First-principles data

Calculations on Sr3Al2Ge2 [Immm, No. 71] with optB88-vdW yield a density of states within about 0.2 eV of the Fermi level of 0.275 states/eV per atom. Calculations on the (110) surface of RhPt5Pd4 [P4/mmm] (7.8 Å film) with HSE06 yield a calculated band gap of 0.0 eV. Calculations on the Ta2Mo5 (0001) surface [R-3m, No. 166] (19.3 Å thick film) with HSE06 yield a density of states within about 0.2 eV of the Fermi level of 0.441 states/eV per atom. Calculations on KRbCo4Se4 [Cmmm] with r²SCAN (remark: doubtful: it relaxed to a cell whose proportions differ from the given one's by over 8%) yield a volume of 21 Å³/atom. With HSE12s, we obtain for the (100) surface of Ag3Cu4 [I4/mmm] (4.2 Å film) a calculated band gap of 0.0 eV. With PET-OMat-S (machine-learned potential), we obtain for ordered SrAl0.25In0.75 [Pm, No. 6] a formation energy of -0.3 eV/atom. With r²SCAN, we obtain for a neutral tantalum vacancy defect (Vac_Ta) in Sr2TaNbO6 [P4/mmm, No. 123] (40-atom supercell, elemental reference states) (remark: doubtful) a formation energy of 1.3 eV. Calculations on the ordered Hf0.5Zr0.5O2 (110) surface [I4_1/amd, No. 141] (5.3 Å thick film) with PET-MAD-S 1.6 (machine-learned potential) yield a surface energy of 1.9 J/m2. With LDA, we obtain for a sheet of Zr2TiSe6 [P-31m] (2 layers) an electron affinity of 5.5 eV. With r²SCAN, we obtain for WMoRuIr [Pmmm, No. 47] a lattice constant a of 3.857 Å, a lattice constant b of 3.904 Å and a lattice constant c of 3.912 Å. Calculations on Ba2Ag3In6 [P31m, No. 157] with r²SCAN yield a density of states within about 0.4 eV of the Fermi level of 0.473 states/eV per atom. With HSE03, we obtain for Sr2ScNbO6 [P2_1/c, No. 14] a calculated smallest direct gap of 4.402 eV. Calculations on the (10-11) surface of RhPt2Sn4 [R-3m] (7.2 Å film) with PBEsol yield a work function of 4.3 eV. With HSE06, we obtain for the Sc3Ru2Al (101) surface [P4/mmm, No. 123] (12.3 Å thick film) a work function of 3.8 eV. Calculations on a thin film exposing the (100) face of HfRhPtIn (approx. thickness 8 Å, Pb instead of the outermost In) with PBEsol yield a calculated band gap of 0.0 eV. Calculations on TaW3S8 [Imm2] with HSE06+D3(BJ) yield a density of states within about 0.4 eV of the Fermi level of 0.171 states/eV per atom.